Simulation summary

When Ca<sub>2</sub>LaNSi(110) surface (space group P4/mmm, No. 123) (another cut of the same face) is calculated with r2SCAN+rVV10, the surface energy γ is 1.58 J/m².
We ran PBEsol on Si: silicon with 1 C, 1 O and 2 Si added, structure 24b07a and found that its energy relative to the initial configuration is 0.69 eV.